First-principles data

[optB88-vdW//rev-vdW-DF2] cyclo[C(CH)CCCHCH(O)]* → cyclo[C(CH)CCCCH(O)]* + H* on Ir(100) (remark: the same calculation in rev-vdW-DF2 missed its lab check): activation barrier from the adsorbed reactant = 1.06 eV
[rev-vdW-DF2] reaction Ru(dmbd)(CO)3* → Ru(dmbd)(CO)2* + CO* on Ru(0001) precovered with 3.8 NH per nm², 1.59 nm² cell, dmbd: 2,3-dimethylbutadiene (remark: this method missed its lab check on clean surfaces' barriers; a ligand is bound by another atom than usual): activation barrier from the adsorbed reactant = 0.27 eV
[rev-vdW-DF2] CO2* decomposition into CO* and O* on molybdenum (321) precovered with 9.0 CO nm⁻², 1.11 nm² cell (remark: this method missed its lab check on clean surfaces' barriers; the layer rearranges into a higher form than its reference, and a lower one may exist; the layer has a lower arrangement that the search missed; the barrier may be far too high, as the path may not begin at the reactant's lowest pose; the search may have missed a lower arrangement of the layer): activation barrier from the adsorbed reactant = 0.69 eV
[rev-vdW-DF2] reaction Rh(EtCp)(cod)* → Rh(cod)* + (EtCp)* on Rh(100), cod: 1,5-cyclooctadiene (remark: this method missed its lab check; an adsorbed state has a lower form, perhaps behind a barrier; only an estimate, as no saddle converged): activation barrier from the adsorbed reactant = 0.37 eV
[optB88-vdW//rev-vdW-DF2] surface step SiH3CH3* → CH3* + SiH3* on NiSi(111), nickel/silicon-terminated, precovered by 0.6 iPr-dad per nm², 1.54 nm² cell, iPr-dad: 1,4-diisopropyl-1,4-diazabutadiene (remark: the same calculation in rev-vdW-DF2 missed its lab check on clean surfaces' barriers; an adsorbed state may be short-lived; a lower path, on which other bonds change too, may exist): activation barrier from the adsorbed reactant = 1.77 eV
[rev-vdW-DF2] reaction AlCpCl2* → AlCl2* + (Cp)* on Al-terminated NiAl(100) (remark: this method missed its lab check; an adsorbate's ring lies on the surface, and has nearly left its metal): activation barrier from the adsorbed reactant = 0.08 eV